Simulation summary

Formula, Space group, Method, Remark, Result
Cd4Se2STe, #65, SevenNet-l3i5 (machine-learned potential), -, E_f -0.42 eV/atom
Li3PSSe3, Cm, r2SCAN, without LO-TO splitting, maximum zone-center phonon frequency (no LO-TO splitting) 512 1/cm